First-principles data

crystal & space group & case & method & remark & result \\
\hline
rhombohedral GaNiMg$_{2}$O$_{6}$ & R3, rhombohedral & - & DFT-PBEsol & - & net magnetic moment μ 0.10 μ_B/atom \\
monoclinic KC$_{2}$N$_{2}$I & C2/m, monoclinic & - & DFT-PBEsol & - & theoretical E$_{g}$ (direct) 4.573 eV \\
tetragonal Pd$_{2}$UGe$_{2}$ & I4/mmm, tetragonal & - & DFT (LDA) & - & V/N 17.1 Å³/atom \\
ZrTaNi2Ge4 & P4mm & - & DFT-PBEsol & - & V/N 15.1 Å³/atom \\
trigonal Mn$_{6}$CN$_{2}$ & P-31m, trigonal & - & DFT-r2SCAN & doubtful & frequency of the lowest Γ-point optical mode (negative values denote imaginary frequencies) 190.9 cm⁻¹ \\
Fe2Co4AlGa & P4/nmm & - & MS-PBEl & - & DOS within ~0.4 eV of E$_{F}$ 0.319 states/eV per atom; spin polarization around the Fermi energy 34.67 %; maximum atom-resolved spin moment 2.816 μB \\
tetragonal SnNi$_{2}$La$_{2}$SiAs$_{2}$ & P4mm, tetragonal & - & DFT-r2SCAN & - & formation energy per atom -0.91 eV per atom \\
tetragonal TiGeO$_{4}$ & P-4m2, tetragonal & on the lattice of HfGeO4 & SCAN & - & theoretical E$_{g}$ (direct) 1.855 eV \\